With DFT-LDA, we obtain for rock-salt YS an average DOS within approximately ±0.4 eV of the Fermi level of 0.472 states/eV per atom.

With GGA-PBE, we obtain for Ta₄ZrC₅ (No. 87) an average DOS within approximately ±0.4 eV of the Fermi level of 0.294 states/eV per atom.

With PBE+D3(BJ), we obtain for V substituting for Nb in NbWS3Se (P3m1) (1 in 4) an average DOS within approximately ±0.4 eV of the Fermi level of 0.344 states/eV per atom, a spin polarization near EF of -5.62 %, a net spin magnetic moment per cell of 1.961 Bohr magnetons and a maximum spin magnetic moment on a single atom of 0.751 Bohr magnetons.

Calculations on WN (No. 186) with GGA-PBEsol yield an average DOS within approximately ±0.4 eV of the Fermi level of 0.650 states/eV per atom.